{"formula": "BaNi4Au8", "sg": "I4/mmm", "xc": "BEEF-vdW", "DOS within ~0.4 eV of EF [states/eV per atom]": 0.783}